Computed values

r2SCAN meta-GGA gives the (11-22) AcInSi surface [#187] (remark: perhaps lowered by a distortion) a surface energy σ of 0.67 J/m^2.

DFT (PBE) predicts that the (0001) surface of 1T-NbS2 [P-3m1] has a surface energy σ of 0.01 J/m^2.

r2SCAN+rVV10 gives the (111) B2 thallium(I) bromide surface a surface energy σ of 0.30 J/m^2.

r2SCAN meta-GGA predicts that the (001) Hf2Au surface [#139] (alternative slab cut) has a surface energy σ of 1.76 J/m^2.